Calculations on Cu2CdSnSe3S (Cm) with Boltzmann equation in r²SCAN+rVV10 (remark: without scattering by electrons) yield a ratio of the largest to the smallest principal lattice thermal conductivity at room temperature in r2SCAN with van der Waals interactions of 1.22, a vdW-corrected r2SCAN phonon thermal conductivity κ$_{ph}$ in the direction of poorest heat conduction at room temperature of 4.23 W m-1 K-1 and a Tr(κ$_L$)/3 at room temperature from DFT (r2SCAN) and the Boltzmann transport equation of 4.72 W m-1 K-1.
With Boltzmann equation in r²SCAN+rVV10, we obtain for GaGe2Sb (I-42d) (remark: without scattering by electrons) a ratio of the largest to the smallest principal lattice thermal conductivity at room temperature in r2SCAN with van der Waals interactions of 1.05, a vdW-corrected r2SCAN phonon thermal conductivity κ$_{ph}$ in the direction of poorest heat conduction at room temperature of 20.43 W m-1 K-1 and a Tr(κ$_L$)/3 at room temperature from DFT (r2SCAN) and the Boltzmann transport equation of 21.16 W m-1 K-1.